DFT results

crystal  method  remark  computed optical band gap (Tauc) [eV]  refractive index at 633 nm
non-crystalline Si0.66Y0.28Mg0.06OxNy (N/(N+O) = 0.42)  r2SCAN with HSE06's shift  a learned potential made the glass  4.616  1.889